First-principles data

Calculations on IrMo₁₂Ni₂Rh in Fm3̄ with PBEsol (remark: doubtful: it includes the strain energy of another functional's geometry) yield an alloy formation enthalpy from the Pm3̄ parent compounds Mo₆IrNi and Mo₆RhNi of -0.506 meV atom⁻¹.